DFT results

| crystal | space group | method | calculated bandgap energy [eV] |
|---|---|---|---|
| Th3Cu4Sn4 | Immm | PBEsol | 0.00 |
| cubic double perovskite Sr2AlSbO6 | - | evGW0 | 5.50 |
| La3SnC | Pm-3m | r2SCAN+rVV10 | 0.00 |
| tetragonal LaMgSi | P4/nmm | r2SCAN | 0.00 |